Computed values

| crystal | method | d_TS(Nb-N), breaking bond [Å] | magnitude of the imaginary frequency at the transition state in the rigid-slab approximation [cm^-1] | q_ads(TS), net Bader charge [e] | zero-point energy contribution to the forward activation barrier [eV] |
|---|---|---|---|---|---|
| the reaction Nb(N(CH3)2)2* → Nb(N(CH3)2)* + N(CH3)2* on Si-terminated NbSi2(10-12) | rev-vdW-DF2 | 3.94 | 58 | 0.03 | -0.07 |